Simulation summary

PBEsol on r²SCAN geometries gives vacancy-assisted calcium migration in SiTi (space group Pnma) (substituting for Si, with an Si vacancy partner, cell setting b < c < a) (remark: not checked against measurements; the host rearranges differently round the pair and the lone vacancy; in the lowest pair an atom of Ti has filled the Si vacancy and left its own site empty) an Eb(solute–vacancy), with Eb > 0 for attraction of 1.71 eV.